DFT results

Q: What does HSE06 give for VZn2AcN4 [I-42m] (uniaxial [001] strain of +2%, laterally clamped)?
A: The calculated band gap is 2.34 eV.